LDA run on Sb3 Ti5, (101)-oriented film, ca. 7 Å thick, outermost titanium exchanged for hafnium finished: work function Φ = 3.74 eV
GGA-PBEsol run on tetragonal Hf5 Mn2 Ru4 Sc1 in #139 finished: formation energy per atom = -0.56 eV atom⁻¹
HSE03 run on orthorhombic Fe1 Sc1 Zr2 (110) in #62, film thickness 7.7 Å finished: D(E) averaged from about 0.2 eV below to about 0.2 eV above E_F = 0.832 states/eV per atom
r²SCAN run on tetragonal As1 Cl1 Nb1 O5 Rb1 (100) in #129, film thickness 13.4 Å finished: surface formation energy = 0.46 J/m^2
r²SCAN+rVV10 run on tetragonal Fe4 Ni1 Pd4 (001) in #139, film thickness 7.2 Å (remark: doubtful) finished: spin polarization near the Fermi level = -77.50 %
GGA-PBEsol run on trigonal sodium sulfite (Na2SO3) in #147, point defect Na_S[0], 36-atom simulation cell finished: calculated widest band gap in the vicinity of the Fermi level = 3.472 eV, calculated HOMO-LUMO gap = 1.014 eV
TM run on cubic C1 Mg2 Sc6 in #225, point defect B_C, 1/4 substitution (remark: doubtful: it includes the strain energy of another functional's geometry) finished: ΔE_sub = 1.16 eV
LDA run on monoclinic B1 Cu1 S1 Se1 (010) in #9, film thickness 14.4 Å finished: IP = 5.39 eV
PBEsol+D3(BJ) run on rhombohedral Ag3 N1 O3 Se1 in #161, point defect Sn_Se, 1/4 substitution (remark: doubtful: it includes the strain energy of another functional's geometry) finished: ΔE_sub = -0.60 eV
GGA-PBEsol run on monoclinic B4 Co3 Fe5 in #8 finished: D(E) averaged from about 0.4 eV below to about 0.4 eV above E_F = 0.838 states/eV per atom, spin polarization near the Fermi level = -22.16 %, highest spin moment of any atom = 1.985 Bohr magnetons
r²SCAN+SOC run on monoclinic Ag7 Au2 Ga2 (010) in #12, film thickness 8.0 Å (remark: doubtful) finished: D(E) averaged from about 0.2 eV below to about 0.2 eV above E_F = 0.345 states/eV per atom
r²SCAN+rVV10 run on CsHO in Pnma, (100) surface, 11.0 Å film finished: electron affinity (EA) = 0.48 eV